Simulation summary

Formula & Symmetry & Case & Theory & Remark & Result \\
\hline
Si dangling bond (backed by three N) with the Si replaced by P, near the interface of Si3N4 on the polar faces of GaN & - & interface 2 between GaN (N face, (000-1)) and amorphous Si3N4, 5.1 Å into the Si3N4 & HISS & one site in one model; shallow levels aren't counted; the defect moves or rebonds away from this site & equilibrium charge state with EF = E_VBM of GaN 2 e; equilibrium charge state with EF at the conduction band edge of GaN -1 e \\
aminated m-HfO2(001) (3.8 μ-NH2 nm⁻², 3.8 μ-OH nm⁻²) & - & B atom (bonded to 3 Cl, and to O of the surface) of intact adsorbed BCl3, adsorbate coverage of 0.95 per nm² & HSE06 ΔSCF on r2SCAN+rVV10 geometries & its lab check passed, but had no case like this; the surface is metastable, as it has a lower form & B 1s binding energy (referenced to the vacuum level of the adsorbate-free surface, calibrated to one measured line) 197.24 eV \\
Ni on NiSi2(111), Si-terminated and precovered with 10.4 Si adatoms/nm² & - & surface cell area 1.15 nm² & r2SCAN+rVV10//rev-vdW-DF2 & the same calculation in rev-vdW-DF2 missed its lab check on clean surfaces & formation energy against Ni(s) -0.04 eV; ΔE_ads relative to the clean surface (positive = weaker adsorption) 0.24 eV \\
the aqueous cleavage of the Si-O bond of Si(OH)3-OSO2OH (a cluster model of SiO2 in sulfuric acid) by H2PO4⁻ & - & 3 further explicit waters, etchant at 1 mol/L, associative path & PBE0-D3(BJ)/SMD//B3LYP-D4 & this method missed its lab check; the change with temperature is unreliable & log₁₀(k_TST/s⁻¹) per bond (80 °C, [etchant] = 1 M) 8.1; log₁₀(k_TST/s⁻¹) per bond (160 °C, [etchant] = 1 M) 9.0 \\
the gas-phase insertion In(CH3)3 + GeH2 → In(GeH2CH3)(CH3)2 & - & - & ωB97X-D3(BJ) & - & reacting In-C bond length in reactant 1 2.15 Å; MBO(In–C) for the reacting bond in the first reactant 1.03; Hirshfeld partial charge on the In atom of the first reactant 0.60 e \\
SiH3SiH2SiH2 adsorbed on Si-terminated MnP-type RhSi(011) (axes b < a < c) precovered with 4.4 PF3 per nm² & - & surface cell area 1.58 nm² & RPBE//rev-vdW-DF2 & the same calculation in rev-vdW-DF2 missed its lab check on clean surfaces & formation energy w.r.t. SiH4(g) + H2(g) 0.91 eV; ΔE_ads relative to the clean surface (positive = weaker adsorption) 1.38 eV \\
α-cristobalite SiO2(101) with 4.9 single silanols per nm² & - & Si atom (in C3H9ClSbSeSi; bonded to 3 C and Se) of the adsorbed product of the step O-SbCl2* + Se(SiMe3)2 → O-SbCl(Se(SiMe3))* + SiMe3Cl (earlier: SbCl3 binds at O-H and loses Cl as HCl), coverage 0.61 per nm² & PBEsol ΔSCF on r2SCAN+rVV10 geometries & its lab check passed, but had no case like this; the product may have lower forms; less sure, as electrons probably drifted into a level that the hole pulls down & Si 2p3/2 binding energy (referenced to the vacuum level of the adsorbate-free surface, calibrated to one measured line) 105.94 eV; silicon 2p3/2 core-electron binding energy shift (ΔCEBE) from the same level in the substrate -2.47 eV \\
amorphous In-Ga-Zn-O (In:Ga:Zn = 2:1:3) & - & O atom (bonded to 2 In, 1 Ga and 1 Zn; to 1 In, 1 Ga and 1 Zn without the defect; 2.87 Å from the defect) at an O vacancy (charge +2; the missing O was bonded to 3 In and 1 Zn; nearest metals In at 2.3 Å, In at 2.3 Å, In at 2.4 Å, Zn at 2.8 Å and Zn at 3.3 Å) & LAK on r2SCAN geometries & such values missed their lab check; a learned potential made the glass & nuclear quadrupole coupling constant C_Q of ¹⁷O -3.24 MHz \\
reaction (CH3)2NNH2* + O* → CH3N(CH2)NH2* + OH* on Ru(0001) precovered with 9.8 O per nm² & - & surface cell area 1.02 nm² & RPBE//rev-vdW-DF2 & - & energy barrier measured from the isolated adsorbed reactants 1.07 eV; ΔETS relative to the clean surface (gas-phase reference for both) 0.48 eV \\
hydroxylated h-La2O3(0001) with 10.0 OH nm⁻² & - & F atom (in F5W; bonded to W; F-W 1.90 Å; one of 2 alike) of the adsorbed product of the step O-H* + WF6 → O-WF5* + HF, adsorbate coverage of 0.83 per nm² & HSE06 ΔSCF on r2SCAN+rVV10 geometries & not checked against measurements; one of several forms of this termination; the surface is metastable, as it has a lower form; the product may have lower forms; a little less sure, as it converged slowly & EB(F 1s) − EB(F 1s, F bonded to W in WF6 gas) -5.75 eV \\
triclinic ordered GeSe0.75S0.25 & P-1 & tungsten interstitial (W_i), chemically ordered alloy & r2SCAN+rVV10 & - & Bader charge of the W atom in charge state +4 1.18 e; Bader charge of the W atom in charge state +3 1.13 e; Bader charge of the W atom in charge state +2 1.09 e; Bader charge of the W atom in charge state +1 0.96 e; Bader charge of the W atom in charge state -2 0.80 e; Bader charge of the W atom in charge state -3 0.72 e \\
cubic In2O3 & - & pair made of aluminum at the indium position and magnesium at the indium position (AlIn–MgIn), charge 0, spin 1/2, on the In site with 6 O at a mean 2.18 Å and the In site with 6 O at a mean 2.19 Å, about C1 symmetry, nucleus: O with 1 Al at 1.97 Å and 2 In at 2.26 to 2.35 Å, with the most spin & DFT-HSE06 & a lower, rearranged state exists & site-projected net spin of p character (PAW sphere) 0.633 electrons \\
gaseous SbCl2(OtBu) & - & name: (tert-butoxo)dichloroantimony & B2GP-PLYP-D3(BJ)//ωB97X-D3(BJ) & not checked against measurements; the ion is at best metastable & AIE 9.45 eV \\
Ti-site co-substituted SrTiO3 perovskite (1 In + 1 Nb, 8-f.u. cell) & - & most favorable arrangement found, cell and ions relaxed, space group P1, pseudo-cubic axes with a ≤ b ≤ c, monodomain fixed-strain response at 0 K & DFT-PBEsol & the same calculation in r2SCAN+rVV10 missed its lab check; a very soft mode makes the permittivity uncertain along one axis; functionals disagree over twofold along one direction; the cell is polar, so this may be a frozen ferroelectric's response; omits the quantum motion that keeps real SrTiO3 non-polar & lowest principal static k-value 60.1; intermediate principal static dielectric constant 131; largest principal static dielectric constant 163 \\
slab model of the monoclinic ZrO2 (001) surface (P21/c, free-standing, 6 cation layers) & - & 2×1, no adsorbates, 1 La_Zr + 1 F_O / 54 Å², dopants in cation layer 2 counted from the surface & LDA on r2SCAN+rVV10 geometries & not checked against measurements & solution energy of La taking up hexagonal La2O3 and HF and giving off monoclinic ZrO2 and H2O -1.311 eV per La; vacuum-level step change ΔΔE_vac (doped minus undoped, dopant side minus opposite side) 0.32 eV \\
clean Ir(111) & - & W atom (bonded to O and 4 Cl, and to 2 Ir of the surface) of intact adsorbed WOCl4, adsorbate coverage of 0.98 per nm² & r2SCAN ΔSCF on r2SCAN+rVV10 geometries & not checked against measurements; partly dissociated, with a bond stretched by over 18%; at best metastable, as a reacted form is lower; less sure for a transition metal in a compound & ΔBE(W 4f7/2) vs. W bonded to O and 4 Cl in WOCl4(g) (adsorbate-free surface work function added) -4.31 eV; initial-state part of the W 4f7/2 shift (relative to W bonded to O and 4 Cl in gaseous WOCl4, after adding the adsorbate-free surface's work function) -1.00 eV; final-state (screening) part of the W 4f7/2 shift (relative to W bonded to O and 4 Cl in gaseous WOCl4, after adding the adsorbate-free surface's work function) -3.31 eV \\
clean TiN(100) & - & F atom (in F4W; bonded to W, and to Ti of the surface; one of 4 alike) of the adsorbed product of the step WF5* → WF4* + F* (earlier: WF6 dissociates at its bond to F), adsorbate coverage of 0.86 per nm² & PBEsol ΔSCF on r2SCAN+rVV10 geometries & not checked against measurements; the product may have lower forms & BE(F 1s) + Φ(adsorbate-free surface) − BE(F 1s, F bonded to W in WF6 gas) -5.27 eV \\
thermal ALD of Ni on Ni(111) from Ni(CO)4, then H2 & - & doses: 10 Pa for 2 s then 100 Pa for 10 s, with 5 s purges & a mean-field microkinetic model on r2SCAN+rVV10//rev-vdW-DF2 (worse than guessing on published processes) & this model missed its lab check; the model has no sink for the precursor's carbon, so any that stays limits growth; unlimited, CVD-like growth from an endless supply of gas, with solid C favoured & net Ni gain per ALD cycle at a substrate temperature of 100 °C 1.3 atoms/nm²; net Ni gain per ALD cycle at a substrate temperature of 200 °C 870 atoms/nm²; net Ni gain per ALD cycle at a substrate temperature of 300 °C 64000 atoms/nm² \\
a Si vacancy near the interface of SiO2 on relaxed Si0.5Ge0.5(001) & - & 3.3 Å into the Si0.5Ge0.5 from interface 2, at a site bonded to 2 Ge + 2 Si & TASK & one site in one model; a nearby site is lower; a lower state of another sort isn't counted; includes a wider rearrangement of the stack; the same calculation in HSE06 missed its lab check & ε(0/-1) − E_VBM, Si0.5Ge0.5 0.41 eV \\
alpha-Al2O3 & R-3c & pair made of gallium at the aluminum position and a hydrogen interstitial (Ga_Al–H_i), charge 0, spin 1/2, about C3 symmetry, nucleus: Ga with 1 H at 1.86 Å and 6 O at 1.93 to 2.05 Å, part of the defect, 1.86 Å from the atom with the most spin & PBEsol on HSE06 geometries & this charge is never the stable one; the isotropic part lacks core polarization & Fermi contact term for ⁶⁹Ga -45.5 MHz; ⁶⁹Ga anisotropic hyperfine parameter b (A∥ = a + 2b) 13.4 MHz \\
clean Ta(110) & - & surface Ta atom (bonded to 9 Ta, and to O and N of the adsorbate; 0.2 Å above the adsorbate-free surface's top heavy atom) beside reacted NO (split into N (on Ta) and O (on Ta)), adsorbate coverage of 0.81 per nm² & r2SCAN on r2SCAN+rVV10 geometries & other products may be lower & ground-state Bader charge of Ta 0.79 e; Bader atomic charge q(Ta) in the core-hole final state, hole charge counted 0.19 e \\
interstitial F near the a-HfO2/a-InGaZn4O7 interface & - & 0.4 Å inside a-InGaZn4O7 from interface 2, Hf coordination number 2 (q = +1) and 1 (q = -1) & HISS & one site in one model; a metastable level in HSE06; the glass itself may hold the carrier; includes a wider rearrangement of the stack; involves a charge at which the stack's own anions bond to each other; the defect moves or rebonds away from this site; not converged with the cell's size; the same calculation in HSE06 missed its lab check & (+1/0) charge transition level above the VBM of amorphous InGaZn4O7 3.07 eV \\
CdF2(111) surface & - & reaction Cd* + F* + Hacac(g) → Cd(acac)* + HF(g) at a top Cd atom (originally bonded to 7 F), 1.50 nm² surface cell & HSE06-D3(BJ)//r2SCAN+rVV10 & not checked against measurements & energy of reaction for ligand uptake -0.09 eV \\
amorphous In-Ga-Zn-O (In:Ga:Zn = 3:2:1) & - & In atom (bonded to 6 O; 3.45 Å from the defect) at an O vacancy holding one H (charge -1; as H on metal; the missing O was bonded to 2 In and 2 Ga; nearest metals Ga at 1.7 Å, Ga at 1.9 Å, In at 2.9 Å, In at 3.4 Å and In at 3.4 Å) & HSE06 on r2SCAN geometries & such values missed their lab check, which had only other elements; a learned potential made the glass; it may ionize in a larger cell; metals trap two of the electrons, and in HSE06 such forms are almost never as stable as charge +1; includes a lasting rearrangement of the glass & ¹¹⁵In NMR quadrupolar coupling parameter C_Q 109 MHz \\